Crystal, Space group, System, Functional, Calculated band gap [eV]
(010)-oriented IrTiSc surface, "Pnma, #62", 8.6 Å film, HSE12s, 0.00
Zr3Fe2Rh, -, "(110) film, about 9 Å thick ({110} on the underlying cubic axes)", HSE12, 0.00
Si4CGe3, I-42m, "(100) surface, 5.2 Å film", HSE12s+SOC, 0.00
CeHg, Pm-3m, "(110) surface, 8.0 Å film", GGA-PBEsol, 0.00